[r2SCAN] Hf3Si5C8 (space group P-4): mean electron mass = 0.50 m_e